[HSE] w-AlN, Os dopant on an Al site, charge -2, spin 3/2, about C3v symmetry, nucleus: Al with 4 N at 1.83 to 1.91 Å, 3.36 Å from the atom with the most spin, mean of 3 alike (remark: the isotropic part lacks core polarization): principal ²⁷Al hyperfine value (smallest in size) = 4.31 MHz, principal ²⁷Al hyperfine value (middle in size) = 5.06 MHz, principal ²⁷Al hyperfine value (largest in size) = 6.09 MHz